monoclinic ZrO2, complex formed by the O vacancy and a Nb substitutional on Zr (V_O–Nb_Zr), charge 0, spin 1/2, on the O site with 4 Zr at a mean 2.21 Å, about C1 symmetry, nucleus: Zr with 6 O at 2.03 to 2.31 Å, 3.35 Å from the atom with the most spin
functional: PBEsol on HSE06 geometries
remark: hardly checked against measurements for such a metal; the isotropic part is numerically unsure by about 3 MHz; the isotropic part lacks core polarization
isotropic component of the ⁹¹Zr hyperfine tensor: 5.99 MHz

hafnium zirconium oxide HfZrO4 (Pc), complex formed by a F substitutional on O and an Al substitutional on Hf (F_O–Al_Hf), polar orthorhombic phase, Hf and Zr in alternate (001) planes, charge -1, spin 1/2, on the O site with 2 Hf and 1 Zr at a mean 2.11 Å, about C1 symmetry, nucleus: Zr with 7 O at 2.04 to 2.30 Å, 3.55 Å from the atom with the most spin
functional: DFT-HSE06
remark: hardly checked against measurements for such a metal; much of the isotropic part may be the PAW potential's error; the isotropic part is numerically unsure by about 3 MHz; the orbital term is left out, and may be large; the isotropic part lacks core polarization
isotropic component of the ⁹¹Zr hyperfine tensor: -9.46 MHz

alpha-quartz SiO2 (P3221), Hf on Si's site next to Zr on Si's site, charge +1, spin 1/2, about C1 symmetry, nucleus: Zr with 6 O at 1.90 to 2.82 Å, part of the defect, 2.19 Å from the atom with the most spin
functional: PBEsol on HSE06 geometries
remark: the isotropic part is numerically unsure by about 3 MHz; the isotropic part lacks core polarization
isotropic component of the ⁹¹Zr hyperfine tensor: 18.6 MHz

ZrSiO4 (I41/amd), N on O's site next to a vacancy of O, charge 0, spin 1/2, about Cs symmetry, nucleus: Zr with 1 N at 2.11 Å and 7 O at 2.14 to 2.34 Å, 3.55 Å from the atom with the most spin
functional: PBEsol on HSE06 geometries
remark: this charge is never the stable one; the isotropic part is numerically unsure by about 3 MHz; the isotropic part lacks core polarization
isotropic component of the ⁹¹Zr hyperfine tensor: -40.8 MHz